Simulation summary

## CsRb$_6$KO (space group P1)
r²SCAN results
oxygen 2p density of states at the Fermi energy per eV per oxygen atom: 0.10

## Sc$_4$Zr$_2$C$_3$S$_3$ (space group C2/c)
r²SCAN results
scandium 3d density of states at the Fermi energy per eV per scandium atom: 0.45
zirconium 4d density of states at the Fermi energy per eV per zirconium atom: 0.60
carbon 2p density of states at the Fermi energy per eV per carbon atom: 0.063
sulfur 3p density of states at the Fermi energy per eV per sulfur atom: 0.047

## AgAu$_6$Al$_2$ (space group C2/m)
r²SCAN results
silver 4d density of states at the Fermi energy per eV per silver atom: 0.057
gold 5d density of states at the Fermi energy per eV per gold atom: 0.074
aluminum 3p density of states at the Fermi energy per eV per aluminum atom: 0.36

## SrIn$_2$Sn$_2$ (space group P-3m1)
r²SCAN results
strontium 4d density of states at the Fermi energy per eV per strontium atom: 0.11
indium 5s density of states at the Fermi energy per eV per indium atom: 0.091
indium 5p density of states at the Fermi energy per eV per indium atom: 0.087
tin 5s density of states at the Fermi energy per eV per tin atom: 0.021
tin 5p density of states at the Fermi energy per eV per tin atom: 0.19

## NaCuPuTeSe$_2$ (space group P2$_1$/m)
r2SCAN+rVV10 results
copper 3d density of states at the Fermi energy per eV per copper atom: 0.15
plutonium 6d density of states at the Fermi energy per eV per plutonium atom: 0.064
plutonium 5f density of states at the Fermi energy per eV per plutonium atom: 2.03
tellurium 5s density of states at the Fermi energy per eV per tellurium atom: 0.003
tellurium 5p density of states at the Fermi energy per eV per tellurium atom: 0.29
selenium 4p density of states at the Fermi energy per eV per selenium atom: 0.044

## Eu$_2$Cr$_2$O$_7$ (space group C2/m)
r2SCAN+U results
europium 5d density of states at the Fermi energy per eV per europium atom: 0.081
europium 4f density of states at the Fermi energy per eV per europium atom: 2.77
chromium 3d density of states at the Fermi energy per eV per chromium atom: 0.78
oxygen 2p density of states at the Fermi energy per eV per oxygen atom: 0.25

## scandium monocarbide (ScC) (space group Pnma)
r²SCAN results
scandium 3d density of states at the Fermi energy per eV per scandium atom: 0.39
carbon 2p density of states at the Fermi energy per eV per carbon atom: 0.11

## Ti$_3$Ni$_4$Ge$_2$Si$_2$ (space group Immm)
r²SCAN results
titanium 3d density of states at the Fermi energy per eV per titanium atom: 0.28
nickel 3d density of states at the Fermi energy per eV per nickel atom: 0.13
germanium 4s density of states at the Fermi energy per eV per germanium atom: 0.002
germanium 4p density of states at the Fermi energy per eV per germanium atom: 0.025
silicon 3p density of states at the Fermi energy per eV per silicon atom: 0.063

## HfNb$_2$Ga (space group Cmcm)
r²SCAN results
hafnium 5d density of states at the Fermi energy per eV per hafnium atom: 0.95
niobium 4d density of states at the Fermi energy per eV per niobium atom: 0.82
gallium 4s density of states at the Fermi energy per eV per gallium atom: 0.030
gallium 4p density of states at the Fermi energy per eV per gallium atom: 0.30

## Tl$_2$RhF$_8$ (space group C2/m)
r²SCAN results
thallium 6s density of states at the Fermi energy per eV per thallium atom: 0.53
thallium 6p density of states at the Fermi energy per eV per thallium atom: 0.035
rhodium 4d density of states at the Fermi energy per eV per rhodium atom: 0.38
fluorine 2p density of states at the Fermi energy per eV per fluorine atom: 0.090

## ZrTaSe$_4$ (space group C2/m)
r2SCAN+rVV10 results
zirconium 4d density of states at the Fermi energy per eV per zirconium atom: 0.52
tantalum 5d density of states at the Fermi energy per eV per tantalum atom: 0.97
selenium 4p density of states at the Fermi energy per eV per selenium atom: 0.13

## Co$_5$Pt (space group P4/mmm)
r²SCAN results
cobalt 3d density of states at the Fermi energy per eV per cobalt atom: 0.74
platinum 5d density of states at the Fermi energy per eV per platinum atom: 0.34

## Zr2TaGa2 (space group P4/mbm)
r²SCAN results
zirconium 4d density of states at the Fermi energy per eV per zirconium atom: 0.77
tantalum 5d density of states at the Fermi energy per eV per tantalum atom: 1.39
gallium 4s density of states at the Fermi energy per eV per gallium atom: 0.005
gallium 4p density of states at the Fermi energy per eV per gallium atom: 0.14

## Ba$_5$AuBi$_2$O (space group P4/mmm)
r2SCAN+rVV10 results
barium 5d density of states at the Fermi energy per eV per barium atom: 0.36
gold 5d density of states at the Fermi energy per eV per gold atom: 0.013
bismuth 6s density of states at the Fermi energy per eV per bismuth atom: 0.003
bismuth 6p density of states at the Fermi energy per eV per bismuth atom: 0.064
oxygen 2p density of states at the Fermi energy per eV per oxygen atom: 0.005

## Y2NS (space group R3m)
r²SCAN results
yttrium 4d density of states at the Fermi energy per eV per yttrium atom: 0.44
nitrogen 2p density of states at the Fermi energy per eV per nitrogen atom: 0.044
sulfur 3p density of states at the Fermi energy per eV per sulfur atom: 0.031

## Hf$_5$Ga$_3$ (space group P6$_3$/mcm)
r²SCAN results
hafnium 5d density of states at the Fermi energy per eV per hafnium atom: 0.96
gallium 4s density of states at the Fermi energy per eV per gallium atom: 0.006
gallium 4p density of states at the Fermi energy per eV per gallium atom: 0.11

## Pu$_3$SnH (space group Pm-3m)
r²SCAN results
plutonium 6d density of states at the Fermi energy per eV per plutonium atom: 0.24
plutonium 5f density of states at the Fermi energy per eV per plutonium atom: 3.69
tin 5s density of states at the Fermi energy per eV per tin atom: 0.009
tin 5p density of states at the Fermi energy per eV per tin atom: 0.12
hydrogen 1s density of states at the Fermi energy per eV per hydrogen atom: 0.002

## Ca$_3$Cu$_3$Ag (space group C2/m)
r²SCAN results
calcium 3d density of states at the Fermi energy per eV per calcium atom: 0.46
copper 3d density of states at the Fermi energy per eV per copper atom: 0.062
silver 4d density of states at the Fermi energy per eV per silver atom: 0.035

## BaRhP (space group P213)
r²SCAN results
barium 5d density of states at the Fermi energy per eV per barium atom: 0.18
rhodium 4d density of states at the Fermi energy per eV per rhodium atom: 0.32
phosphorus 3p density of states at the Fermi energy per eV per phosphorus atom: 0.24

## CaAu$_3$Ge$_2$ (space group C2/m)
r²SCAN results
calcium 3d density of states at the Fermi energy per eV per calcium atom: 0.26
gold 5d density of states at the Fermi energy per eV per gold atom: 0.10
germanium 4s density of states at the Fermi energy per eV per germanium atom: 0.061
germanium 4p density of states at the Fermi energy per eV per germanium atom: 0.43

## Sr$_2$Ga$_3$Si$_2$ (space group C2/m)
r²SCAN results
strontium 4d density of states at the Fermi energy per eV per strontium atom: 0.37
gallium 4s density of states at the Fermi energy per eV per gallium atom: 0.061
gallium 4p density of states at the Fermi energy per eV per gallium atom: 0.29
silicon 3p density of states at the Fermi energy per eV per silicon atom: 0.22

## GeAs (space group R-3m)
r2SCAN+rVV10 results
germanium 4s density of states at the Fermi energy per eV per germanium atom: 0.019
germanium 4p density of states at the Fermi energy per eV per germanium atom: 0.014
arsenic 4s density of states at the Fermi energy per eV per arsenic atom: 0.006
arsenic 4p density of states at the Fermi energy per eV per arsenic atom: 0.046

## NbNiGe (space group Pnma)
r²SCAN results
niobium 4d density of states at the Fermi energy per eV per niobium atom: 0.82
nickel 3d density of states at the Fermi energy per eV per nickel atom: 0.61
germanium 4s density of states at the Fermi energy per eV per germanium atom: 0.010
germanium 4p density of states at the Fermi energy per eV per germanium atom: 0.14

## Ba$_2$Ni$_2$Ga$_3$ (space group C2/m)
r²SCAN results
barium 5d density of states at the Fermi energy per eV per barium atom: 0.56
nickel 3d density of states at the Fermi energy per eV per nickel atom: 0.59
gallium 4s density of states at the Fermi energy per eV per gallium atom: 0.031
gallium 4p density of states at the Fermi energy per eV per gallium atom: 0.45

## Fe$_2$CoRhP$_2$ (space group Pmc2$_1$)
r²SCAN results
iron 3d density of states at the Fermi energy per eV per iron atom: 0.73
cobalt 3d density of states at the Fermi energy per eV per cobalt atom: 0.51
rhodium 4d density of states at the Fermi energy per eV per rhodium atom: 0.49
phosphorus 3p density of states at the Fermi energy per eV per phosphorus atom: 0.12

## SrPd$_4$Bi$_{12}$ (space group Im-3)
r2SCAN+rVV10 results
strontium 4d density of states at the Fermi energy per eV per strontium atom: 0.28
palladium 4d density of states at the Fermi energy per eV per palladium atom: 0.31
bismuth 6s density of states at the Fermi energy per eV per bismuth atom: 0.068
bismuth 6p density of states at the Fermi energy per eV per bismuth atom: 0.50

## AgZn$_2$Te$_3$ (space group Cc)
r2SCAN+rVV10 results
silver 4d density of states at the Fermi energy per eV per silver atom: 0.28
zinc 3d density of states at the Fermi energy per eV per zinc atom: 0.023
tellurium 5s density of states at the Fermi energy per eV per tellurium atom: 0.005
tellurium 5p density of states at the Fermi energy per eV per tellurium atom: 0.72

## SrY$_4$S$_6$ (space group Cmcm)
r²SCAN results
strontium 4d density of states at the Fermi energy per eV per strontium atom: 0.066
yttrium 4d density of states at the Fermi energy per eV per yttrium atom: 0.64
sulfur 3p density of states at the Fermi energy per eV per sulfur atom: 0.060

## VPt$_6$Ag (space group P4/mmm)
r²SCAN results
vanadium 3d density of states at the Fermi energy per eV per vanadium atom: 1.72
platinum 5d density of states at the Fermi energy per eV per platinum atom: 0.97
silver 4d density of states at the Fermi energy per eV per silver atom: 0.17

## Sc$_8$As$_3$NS$_3$ (space group R-3m)
r²SCAN results
scandium 3d density of states at the Fermi energy per eV per scandium atom: 0.90
arsenic 4s density of states at the Fermi energy per eV per arsenic atom: 0.004
arsenic 4p density of states at the Fermi energy per eV per arsenic atom: 0.099
nitrogen 2p density of states at the Fermi energy per eV per nitrogen atom: 0.024
sulfur 3p density of states at the Fermi energy per eV per sulfur atom: 0.065

## Mg$_3$Pt$_2$ (space group Immm)
r²SCAN results
platinum 5d density of states at the Fermi energy per eV per platinum atom: 0.13

## ErCo5P3 (space group Pnma)
r²SCAN results
erbium 5d density of states at the Fermi energy per eV per erbium atom: 0.26
cobalt 3d density of states at the Fermi energy per eV per cobalt atom: 0.52
phosphorus 3p density of states at the Fermi energy per eV per phosphorus atom: 0.13